First-principles data

We ran r²SCAN+D3(BJ) on IrSF (P3m1) (pressurized to 2 GPa) and found that its atomic volume is 14.7 A^3/atom.

We ran r²SCAN0 on Cu₂MgO₄ (I4₁/a) and found that its calculated VBM–CBM gap is 3.01 eV.

We ran r2SCAN meta-GGA on Hg₂Mg₂S₂SeTe (Cm) and found that its formation energy from the elements is -0.80 eV atom⁻¹.

When CoSrO₆Br (P312) is calculated with PET-MAD-S 1.6+D3(BJ) (machine-learned potential), the atomic volume is 12.3 A^3/atom.

When anticotunnite Li₂S ((100)-plane biaxial strain: -0.5%) is calculated with r2SCAN meta-GGA, the cell length a is 6.302 Å, the lattice parameter b is 3.783 Å, the D_calc is 1.781 g/cm³, the shortest bond length from S to its first coordination sphere is 2.391 Å, the longest S–neighbour distance in the first coordination sphere is 2.854 Å and the strain along the (100) plane normal is 0.172 %. When unstrained Li2S (fluorite, Fm-3m) is measured, the density is 1.63 g/cm³ (X-ray).

We ran DFT-LDA on GaAlAsSb (Pmm2) (-0.8% biaxial strain in the (001) plane) (remark: doubtful: the gap is so narrow that the bands may be crossed or inverted) and found that its calculated lowest direct bandgap is 0.337 eV.

We ran DFT-LDA on Hg₂CdMgTe₄ (P4̄2m) and found that its atomic volume is 33.2 A^3/atom.

We ran PBEsol+DMFT on RuZrHf₂N₄ (P6̄m2) and found that its calculated VBM–CBM gap is 0.00 eV.

We ran Stillinger-Weber (force field) on HgZn₂CdSeTe₃ (Cm) ((001)-plane biaxial strain: +2%) and found that its total energy per atom referenced to zero strain is 4.980 meV/atom and its mean in-plane stress (negative in compression) is 1.355 GPa.

We ran DFT (PBEsol) on RuOsP₄ (P2/m) (in the OsRuAs₄ lattice) and found that its calculated VBM–CBM gap is 0.53 eV.

We ran HSE06 hybrid DFT on NaHSe (Amm2) and found that its conduction-band effective mass is 0.29 mₑ.

When Ta₂ZrMoSi₂ (Fmm2) is calculated with PET-MAD-S 1.6 (machine-learned potential), the formation energy from the elements is -0.57 eV atom⁻¹.

We ran HISS on Al₃CoRh₂ (P4/mmm) and found that its magnetic moment is 0.15 Bohr magnetons per atom.

When AlInNi₂Pt₂Ti₂ (P4̄m2) (+0.5% strain applied along the [001] axis) is calculated with DFT (PBEsol), the frequency of the lowest Γ-point optical mode (negative values denote imaginary frequencies) is 66.37 cm⁻¹.

We ran HSEsol on 3R-WS₂ and found that its calculated lowest direct bandgap is 2.320 eV. In experiments on WS2 (R3m), the smallest direct gap is 2.06 eV (3R, 77 K, A exciton transition energy, exciton binding not added).

We ran HSE06 hybrid DFT on GaYF₆ (R3̄) and found that its calculated VBM–CBM gap is 9.23 eV.